| compound | space group | system | theory | calculated band-gap energy [eV] |
|---|---|---|---|---|
| Bi2LaLiO7 | #119 | +3.6% shear strain between [100] and [001] | DFT (r2SCAN) | 0.0 |
| O8Si3Ti | #156 | - | DFT (PBE) | 4.2 |
| BiSe4Ta | - | sheet, -0.5% uniaxial strain in its plane, at right angles to a shortest lattice vector | DFT (PBE) | 0.0 |
| Sr2HfFeO6 | Fm-3m | +0.8% biaxial strain in the (001) plane | AM05 | 0.0 |